Simulation summary

Calculations on W₂In(011̄1) (P3̄m1, no. 164) with r²SCAN yield an adsorption energy of the undissociated N₂ molecule with the r²SCAN meta-GGA of -0.82 eV.
With r²SCAN, we obtain for Mo₂In(011̄1) (P3̄m1, no. 164) an adsorption energy of the undissociated N₂ molecule with the r²SCAN meta-GGA of -0.82 eV.
With r²SCAN, we obtain for SrPtIn₄(010) (Cmcm, no. 63) an adsorption energy of the undissociated N₂ molecule with the r²SCAN meta-GGA of -0.25 eV.
With r²SCAN, we obtain for BaPdSi(110) (P2₁3, no. 198) an adsorption energy of the undissociated N₂ molecule with the r²SCAN meta-GGA of -0.36 eV.
With r²SCAN, we obtain for Ba₅In₂O₂(010) (C2/m, no. 12) an adsorption energy of the undissociated N₂ molecule with the r²SCAN meta-GGA of -0.67 eV.
With r²SCAN, we obtain for Co₄Ga₁₃(111̄) (C2/m, no. 12) an adsorption energy of the undissociated N₂ molecule with the r²SCAN meta-GGA of -1.05 eV.
Calculations on the (11-21) surface of TiCrAs (P-62m) with r²SCAN yield an adsorption energy of the undissociated N₂ molecule with the r²SCAN meta-GGA of -1.92 eV.
With r²SCAN, we obtain for the (104) surface of Sr4AuZn3 (P4/mmm) an adsorption energy of the undissociated N₂ molecule with the r²SCAN meta-GGA of -0.97 eV.
With r²SCAN, we obtain for Sr₃InO(100) (Pm3̄m, no. 221) an adsorption energy of the undissociated N₂ molecule with the r²SCAN meta-GGA of -1.02 eV.
Calculations on Y₄BSe₃(011̄5) (R3̄m, no. 166) with r²SCAN yield an adsorption energy of the undissociated N₂ molecule with the r²SCAN meta-GGA of -2.00 eV.
Calculations on ScCo₆As₄(202̄1) (P6̄m2, no. 187) with r²SCAN yield an adsorption energy of the undissociated N₂ molecule with the r²SCAN meta-GGA of -0.88 eV.
With r²SCAN, we obtain for ThScGe₄(102) (Amm2, no. 38) an adsorption energy of the undissociated N₂ molecule with the r²SCAN meta-GGA of -0.67 eV.